Ti2SiO5 in I41/amd / r²SCAN / mass of H₂O taken up from ice in the first step relative to the material's initial mass 3.5 %
SiO2 in R32 / r²SCAN / mass of H₂O taken up from ice in the first step relative to the material's initial mass 15.0 %